## [V(C₄H₄O₆)(H₂O)₄]+ in aqueous media, octahedral, triplet, ligand bound by 1 alcohol O and 1 carboxyl O, protonated at alcohol O and carboxyl O; ligand, in any protonation state: L-tartrate
ωB97M-V/SMD//B3LYP-D4 with no outer waters results
bond order (Wiberg) of V with the ligand's alcohol O: 0.84
Wiberg bond index between V and the carboxyl O of the ligand: 0.41
smallest V–O(water) Wiberg bond index (WBI): 0.27
maximum vanadium–water bond order (Wiberg): 0.34